Calculated properties

According to PBEsol, v_N^{×} in spinel Ge3N4 (28-atom supercell) has a theoretical largest energy gap near the Fermi level of 0.793 eV and a theoretical HOMO-LUMO energy gap ΔE_HL of 0.000 eV.
According to HSE06@PBE, a sheet of SnPtSSe3 (space group Pm) (1 layer) (remark: doubtful) has a valence band maximum below the vacuum level of 5.8 eV.
At the PBE+D3(BJ) level, the cubic SnMg2 (110) surface (9.5 Å slab) (remark: doubtful: it includes the strain energy of another functional's geometry) shows a γ_surf of 0.8 J/m².
According to vdW-DF-cx, the orthorhombic Ni2CoFe5 (010) surface (space group No. 35) (9.6 Å slab) (remark: doubtful: it includes the strain energy of another functional's geometry) has a γ_surf of 3.0 J/m².
At the LDA level, a neutral Se vacancy (site 1 of 2) in 4H-SnSe2 (space group P63mc) (under -3% of biaxial strain in the (0001) plane, 24-atom cell, Se-rich) shows a ΔE_f of 1.3 eV.
According to PBE, C_N (site 1 of 4) in monoclinic Al3GaN4 (space group No. 6) (on 1 of 16 sublattice sites) has an a-axis lattice constant of 5.081 Å, a cell parameter along the b axis of 3.172 Å, a cell length c of 5.474 Å, an average of the 4 shortest interatomic distances from the doping site of 1.977 Å and a relative change in volume per atom of 1.058 %.
According to HSE06+D3(BJ)-ATM, a slab cut parallel to the (100) plane of VO2 (thickness ~11 Å, Se replacing the outermost O atoms) (remark: doubtful: this k-mesh is coarse for a metal) has a vacuum work function of 5.8 eV.
According to SevenNet-0 (machine-learned potential), the monoclinic Ir2Co (001) surface (space group No. 15) (10.8 Å slab) has a γ_surf of 2.2 J/m².